When the third transition state for Si–N bond breaking in silicon nitride wet etching by aqueous H3PO4 (cluster model Si(NH2)2F-NHSiH3) (2 further explicit waters, etchant at 1 mol/L, associative path; at this point: Si-O forms) is calculated with ωB97M-V/SMD//B3LYP-D4, the bond order (Wiberg) of the Si–N linkage to the departing fragment is 0.78, the partial charge on the central Si from IAO population analysis is 1.85 e, the IAO charge on the leaving N is -1.20 e and the WBI of the forming Si–O bond is 0.07.
When polar orthorhombic (Pca21) HfO2 with Cd on 3.12% of the cation sites and compensating vacancies on 1.56% of the O sites (stress-free, one quasi-random Hf31CdO63 cell, single domain, axis 1 the long one and 3 along the polarization as counted from fluorite) is calculated with r2SCAN meta-GGA (remark: not checked against measurements), the e33 is -1.13 C m⁻², the e31 is -1.63 C m⁻², the e32 is -1.42 C m⁻², the e15 is -0.24 C m⁻² and the e24 is 0.57 C m⁻².
When the reaction OH(surface) + 1/2 Cl2(g) → Cl(surface) + 1/2 O2(g) + 1/2 H2(g) on hydroxylated m-HfO2(001) (7.6 bridging OH nm⁻²) after exchange of 3.8 OH nm⁻² for Cl (cell area 1.05 nm²) is calculated with RPBE//r²SCAN+rVV10 (remark: not checked against measurements), the cumulative average reaction energy up to this coverage, starting from zero is 1.40 eV.
When the unimolecular decomposition of CHF2Br(g) to CHFBr(g) and F(g) is calculated with PBE0-D3(BJ)//ωB97X-D3(BJ) (remark: not checked against measurements), the BDE(0 K) is 4.90 eV.
We ran a collision-limit estimate on ωB97M-V//PBE0-D3(BJ) on the gas-phase reaction HfH(NMe2)3 → Hf(NMe2)3 + H (remark: not checked against measurements) and found that its log10 of an upper bound on the high-pressure rate constant in s⁻¹ at 200 °C is -22.4, its log10 of an upper bound on the high-pressure rate constant in s⁻¹ at 300 °C is -15.6 and its log10 of an upper bound on the high-pressure rate constant in s⁻¹ at 400 °C is -10.8.
When the reaction O-H* + Mo(NtBu)2(NMe2)2 → O-Mo(NtBu)2(NMe2)* + HNMe2 (Mo(NtBu)2(NMe2)2 = bis(tert-butylimido)bis(dimethylamido)molybdenum) at a full inhibitor layer of butylphosphonic acid (bound by BuPO3H2 + OH* → PC4H10O3* + H2O; 5.4 per nm²), less one molecule per cell, on amorphous Al2O3 with 7.2 OH per nm² (1.11 nm² cell, gas at 10 Pa) is calculated with transition-state theory on rev-vdW-DF2//r²SCAN+rVV10 (remark: not checked against measurements; crowded by its periodic images; from a constrained structure, not a true saddle; one patch of a glass that a learned potential made; the reference layer relaxed to a lower form; the slab has a lower form; with estimated vibrations), the log10(k/s⁻¹) from the adsorbed state at 250 °C is -76.3.
We ran a collision-limit estimate on ωB97M(2)//PBE0-D3(BJ) on the gas-phase reaction La(vinyl)Cl2 → LaCl2 + vinyl (remark: not checked against measurements) and found that its log10 of an upper bound on the high-pressure rate constant in s⁻¹ at 200 °C is -18.9, its log10 of an upper bound on the high-pressure rate constant in s⁻¹ at 300 °C is -12.3 and its log10 of an upper bound on the high-pressure rate constant in s⁻¹ at 400 °C is -7.7.
When gas-phase CO⁺ formation via e⁻ + Ru(CO)3 → Ru(CO)2 + CO⁺ + 2e⁻ is calculated with ωB97M-V//ωB97X-D3(BJ) (remark: not checked against measurements), the thermochemical threshold Eth(0 K) is 15.74 eV.
We ran HSE06 hybrid DFT on interstitial H in amorphous In-Ga-Zn oxide (In:Ga:Zn = 2:2:1) (168-atom sample no. 6) (remark: a learned potential made the glass; not checked against measurements; the RPA puts such levels lower in energy) and found that its conduction band minimum minus the (+1/-1) transition level from the lowest formation energy over sites in each charge state (only the hydride included for -1) is -0.78 eV and its trap depth below EC of the (+1/-1) level, with the energetically preferred site taken for each charge is -0.53 eV.
We ran transition-state theory on optB88-vdW//r²SCAN+rVV10 on bis(ethylcyclopentadienyl)ruthenium adsorbed on a full inhibitor layer of (dimethylamino)trimethylsilane (bound by SiMe3(NMe2) + H* → SiC3H9* + C2H7N; 3.4 per nm²) on Si(100)-(2×1), with one OH and one H on each dimer, and every OH on the same side of the row (1.18 nm² cell) (remark: not checked against measurements; crowded by its periodic images; with estimated vibrations) and found that its Arrhenius activation energy Ea,des for desorption of the intact molecule, T = 250 °C is 0.77 eV, its 150 °C rate constant for desorption as the intact molecule, as log10(k/s⁻¹) is 9.0, its 250 °C rate constant for desorption as the intact molecule, as log10(k/s⁻¹) is 10.8 and its 350 °C rate constant for desorption as the intact molecule, as log10(k/s⁻¹) is 12.0.
When a shorted capacitor of tetragonal (P4mm) PbTiO3 (001) between RuO2-ended SrRuO3(001) electrodes (21 cation planes thick, ending in PbO, cubic perovskite SrRuO3 strained to fit the film, abrupt single-domain model) is calculated with r²SCAN+rVV10 (remark: not checked against measurements), the mid-film ε⊥ (vs. bulk clamped to the film's in-plane lattice) is -1.9 % and the avg. out-of-plane polar cation–anion offset (bulk) is 0.41 Å.
When Cd_Al at the (111) intrinsic stacking fault in AlN (space group F-43m) (charge state -1) is calculated with HSE06 on r²SCAN geometries (VASP) (remark: not checked against measurements; uncertain by about 0.02 eV from the potential step across the fault), the dopant segregation energy at the site closest to the fault plane, taken from the side of the polar fault with the lower dopant energy, negative values meaning segregation is favored is 0.465 eV and the dopant segregation energy at the most favorable site near the fault, taken from the side of the polar fault with the lower dopant energy, negative values meaning segregation is favored is -0.036 eV.
When pseudomorphic Al on Mg(0001) (3 monolayers) is calculated with r²SCAN+rVV10, the WF is 4.44 eV, the minimum first-layer–substrate Mg distance is 2.95 Å and the magnitude of the Hirshfeld spin population N↑ − N↓ per atom in the top layer is 0.00 μ_B.
When adsorbed N atom on RhAl(110) with mixed Al–Rh termination is calculated with r²SCAN+rVV10//rev-vdW-DF2 (remark: the same calculation in rev-vdW-DF2 missed its lab check), the formation energy referenced to gas-phase NH3 and H2 is 0.93 eV.
We ran r2SCAN meta-GGA on Cu (space group Fm-3m) (under uniaxial tension along [110], all other stress components relaxed) and found that its transverse strain ε_[001] under an applied tensile strain of 10% is -10.0 %.
When Nb on Sc's site in L12 Al3Sc (space group Pm-3m) is calculated with RPBE (remark: not checked against measurements), the Ω_rel is -7.2 Å3, the strain derivative of the formation energy under tensile biaxial strain in the (001) plane is 58 meV/% and the formation energy change per unit tensile strain under [100] uniaxial stress is 24 meV/%.